Calculated properties

magnesium hafnate (MgHfO3) (space group R-3) | HSE06 | calculated direct band gap: 6.78 eV
W2InYN6 (space group P31m) | r2SCAN (remark: the magnetic order is undecided) | highest magnetic moment on any atom: 0.49 Bohr magnetons | saturation magnetic polarisation Js: 0.03 T | modulus of the electron spin polarization P(EF): 11 % | ferromagnetic stabilization energy relative to the lowest competing magnetic order: -2 meV per magnetic atom
Cd3Cs2Te4 (space group Ibam) | r2SCAN+rVV10 | net spin moment: 0.00 μB per atom
LiCoTaS3 (space group P3m1) | r2SCAN+rVV10 | net spin moment: 0.00 μB per atom
AlCaO2 (space group P21/c) | r2SCAN | volumetric mass density: 3.26 g/cc | decomposition energy (negative if stable): 55 meV atom⁻¹ | cohesion energy: 5.81 eV per atom | electronic density of states at the Fermi level N(EF): 0.03 per eV per atom
(H3O)Mn(HSO4)(O2)(SO4)·4H2O (space group P-1) | r2SCAN+U+rVV10 | ΔEf: -1.19 eV per atom
Zn3Sb2P4 (space group Pna21) | r2SCAN+rVV10 | volumetric mass density: 4.58 g/cc | decomposition energy (negative if stable): 86 meV atom⁻¹ | cohesion energy: 2.90 eV per atom
MoVC (space group C2/m) | r2SCAN | calculated E_gap: 0.00 eV; vs observed: MoVC (hexagonal): band gap 0 eV (a metal, no gap)
InCa (space group Pm-3m) | r2SCAN | net spin moment: 0.00 μB per atom
PdTiS2 (space group P21/m) | r2SCAN+rVV10 | volumetric mass density: 5.21 g/cc | decomposition energy (negative if stable): 83 meV atom⁻¹ | cohesion energy: 4.97 eV per atom | electronic density of states at the Fermi level N(EF): 0.12 per eV per atom
Ru2Cu2O5 (space group P4/mmm) | r2SCAN | volumetric mass density: 5.70 g/cc | decomposition energy (negative if stable): 320 meV atom⁻¹ | cohesion energy: 4.49 eV per atom | electronic density of states at the Fermi level N(EF): 0.36 per eV per atom
Hf3O4H4 (space group Pmmn) | HSE06 | calculated E_gap: 3.35 eV
CoMgCuO3 (space group P4/nmm) | r2SCAN+U | ΔEf: -1.64 eV per atom
Cu2NiWO5 (space group P-1) | r2SCAN+U | volumetric mass density: 7.06 g/cc | decomposition energy (negative if stable): 57 meV atom⁻¹
PdGa2O3 (space group C2/m) | r2SCAN | volumetric mass density: 7.16 g/cc | decomposition energy (negative if stable): 76 meV atom⁻¹ | cohesion energy: 4.71 eV per atom | electronic density of states at the Fermi level N(EF): 0.17 per eV per atom
Sc3B4C (space group C2/m) | r2SCAN | volumetric mass density: 3.73 g/cc | decomposition energy (negative if stable): 38 meV atom⁻¹ | cohesion energy: 6.34 eV per atom | electronic density of states at the Fermi level N(EF): 0.29 per eV per atom